GGA-PBEsol predicts that TiWN2 (space group P-6m2) has a density of states within about 0.2 eV of the Fermi energy of 0.222 states/eV per atom, an average electron speed at the Fermi level of 2.398 10⁵ m/s, a direction-averaged ω$_{p}$ of 1.953 eV, a basal-plane Drude plasma energy ħω_p of 2.223 eV, a c-axis Drude plasma frequency of 1.248 eV and a (ρλ)_avg over directions of 34.54 10⁻¹⁶ Ω m².